First-principles data

formula; space group; system; functional; remark; result
TiNbPt8; P-3m1; -; r²SCAN; -; net moment 0.0 μB per atom
BiPb4TlPd2; Cc, No. 9; (100) slab; r2SCAN+rVV10; -; surface energy 0.4 J/m²
Sn3Cu3Hf3Sb; R3c, No. 161; -; HSE; -; calculated band gap 0.0 eV
Ba2LiP; P6_3/mmc, No. 194; (0001) slab; RPBE; -; "barrier to splitting gaseous N2 in RPBE 1.13 eV; barrier to splitting adsorbed N2 in RPBE 1.84 eV; transition-state energy for splitting N2 in RPBE 1.13 eV; adsorption energy of whole N2 in RPBE -0.71 eV; energy of N2's fragments side by side in RPBE -0.73 eV"
Ga3Hf2; Fdd2, No. 43; -; r²SCAN; -; energy of formation -0.6 eV per atom
Cu9Rb2S6; C2, No. 5; -; r²SCAN; -; net moment 0.0 μB per atom
Sr4SbCl5; Immm, No. 71; -; HSE; -; calculated least direct gap 2.01 eV
gallium-doped GeO2 with a dopant concentration of 10^16.3 cm⁻³, annealed at 600 °C after growth at 600 °C, an anion share of 1 and a hydrogen partial pressure of 10^−5 bar; -; -; VASP (PBEsol with hybrid band edges); hydrogen from H2 or its compound with the anion, whichever gives it the lower chemical potential; "Fermi level at 300 K 0.577 eV; acceptor level 0.178 eV; log10 of the solubility per cm³ 16.63; supersaturation -0.114 eV"